[r2SCAN] tetragonal LaAc(AsO4)2 in I-4m2: in-plane (ab) hole effective mass = 1.7 m_e, c-axis hole effective mass = 5.1 m_e
[r2SCAN+rVV10] LiPaCl6 in C2/m: effective mass of holes in the [10−1] direction = 1.6 m_e, effective mass of holes in the [101] direction = 4.1 m_e, hole effective mass along b = 7.7 m_e
[r2SCAN+U] orthorhombic Ag2CrF5 in Immm: hole eff. mass (a direction) = 1.9 m_e, hole effective mass along b = 5.4 m_e, c-axis hole effective mass = 20 m_e
[r2SCAN+U] monoclinic CaCrP4O12 in C2/c: c-axis hole effective mass = 6.0 m_e, hole effective mass along b = 8.2 m_e
[r2SCAN] Ba3SrY2Sb2O12 in R3: in-plane (ab) hole effective mass = 2.6 m_e, c-axis hole effective mass = 2.6 m_e
[r2SCAN+rVV10] C12H14O2S in P-1: m_h at 2° to [100] = 3.5 m_e, m_h* (16° from b*) = 5.8 m_e, hole effective mass m_h* at 2° from the (001) normal = 46 m_e
[r2SCAN+rVV10] monoclinic CsPdI2Br6 in C2: m_h at 4° to [100] = 4.1 m_e, hole effective mass m_h* at 4° from the (001) normal = 14 m_e, hole effective mass along b = 23 m_e
[r2SCAN+rVV10] C16H8N2 in P-1: m_h at 5° to [100] = 2.4 m_e, effective mass of holes at an angle of 7° to [011] = 5.2 m_e, effective mass of holes at an angle of 8° to [11−1] = 7.1 m_e
[r2SCAN+rVV10] rhombohedral Ba3MnThS6 in R-3c: in-plane (ab) hole effective mass = 2.8 m_e, c-axis hole effective mass = 2.9 m_e
[r2SCAN+U] triclinic Li4Co3MnO8 in P-1: effective mass of holes at an angle of 8° to [110] = 1.1 m_e, effective mass of holes at an angle of 22° to [1−10] = 8.1 m_e
[r2SCAN] monoclinic SrIn2F6 in C2/c: hole effective mass at 6 degrees from the crystallographic c direction = 1.6 m_e, hole effective mass along b = 16 m_e, hole effective mass at 6 degrees from the direction perpendicular to the bc plane = 23 m_e
[r2SCAN] BaZnCr2O8 in R-3: in-plane (ab) hole effective mass = 2.9 m_e
[r2SCAN+U] triclinic Na4CrO4 in P-1: hole effective mass m_h* at 12° from [010] = 4.5 m_e, hole effective mass at 16 degrees from the direction perpendicular to the bc plane = 8.9 m_e, hole effective mass m_h* at 6° from the (001) normal = 16 m_e
[r2SCAN] tetragonal SrCa2SbN in P4/mmm: in-plane (ab) hole effective mass = 0.55 m_e, c-axis hole effective mass = 0.15 m_e
[r2SCAN+rVV10] Rb5KO3 in P2/m: hole eff. mass (a direction) = 4.0 m_e, hole effective mass along b = 5.4 m_e, c-axis hole effective mass = 7.1 m_e
[r2SCAN] tetragonal SrZnPF in P4/nmm: in-plane (ab) hole effective mass = 0.37 m_e
[r2SCAN+U] monoclinic manganese sulfate in C2/c: effective mass of holes at an angle of 13° to [10−1] = 3.4 m_e, effective mass of holes at an angle of 10° to [101] = 6.6 m_e
[r2SCAN] orthorhombic Pb2PtO4 in Pbam: c-axis hole effective mass = 1.5 m_e, hole effective mass along b = 1.6 m_e, hole eff. mass (a direction) = 2.6 m_e
[r2SCAN+rVV10] trigonal LiTlNpCl6 in P-31c: in-plane (ab) hole effective mass = 12 m_e, c-axis hole effective mass = 4.5 m_e
[r2SCAN+rVV10] monoclinic C5H5BO4 in P2_1/c: hole eff. mass (a direction) = 0.91 m_e, hole effective mass along b = 20 m_e, m_h* (⊥ ab plane) = 26 m_e
[r2SCAN+U+rVV10] triclinic V2IBr5 in P1: hole effective mass m_h* at 8° from [010] = 3.7 m_e, hole effective mass at 11 degrees from the direction perpendicular to the bc plane = 4.6 m_e, hole effective mass m_h* at 13° from the (001) normal = 6.5 m_e
[r2SCAN+rVV10] tetragonal Sr2H2IBr in P4mm: in-plane (ab) hole effective mass = 1.5 m_e, c-axis hole effective mass = 0.40 m_e
[r2SCAN+rVV10] rhombohedral Cs4CaBr6 in R-3c: in-plane (ab) hole effective mass = 13 m_e, c-axis hole effective mass = 19 m_e
[r2SCAN] monoclinic Na3AgHf2Se6 in C2/m: hole effective mass at 9 degrees from the direction perpendicular to the bc plane = 0.45 m_e, hole effective mass along b = 0.55 m_e, hole effective mass at 9 degrees from the crystallographic c direction = 1.6 m_e
[r2SCAN+rVV10] trigonal Ac6MnSi2S14 in P3: in-plane (ab) hole effective mass = 5.7 m_e, c-axis hole effective mass = 6.2 m_e
[r2SCAN] Li4Ge9O20 in C2: hole effective mass along b = 4.0 m_e, m_h at 4° to [100] = 14 m_e, hole effective mass m_h* at 4° from the (001) normal = 24 m_e
[r2SCAN] monoclinic rubidium tetratitanate in C2/m: c-axis hole effective mass = 6.3 m_e, hole effective mass along b = 7.0 m_e
[r2SCAN] monoclinic K2HfCl2F4 in C2/m: hole effective mass along b = 9.1 m_e, hole effective mass m_h* at 10° from the (001) normal = 27 m_e
[r2SCAN+U] Nb3Mo(PO4)6 in R3: c-axis hole effective mass = 48 m_e
[r2SCAN+U] KLuFeO3 in Cmcm: hole eff. mass (a direction) = 7.9 m_e
[r2SCAN] NiInPaS3 in Cmcm: hole eff. mass (a direction) = 1.6 m_e, hole effective mass along b = 5.2 m_e, c-axis hole effective mass = 9.1 m_e
[r2SCAN] monoclinic Sr5Si2N6 in C2/c: m_h at 17° to [100] = 0.72 m_e, hole effective mass m_h* at 17° from the (001) normal = 2.2 m_e, hole effective mass along b = 4.5 m_e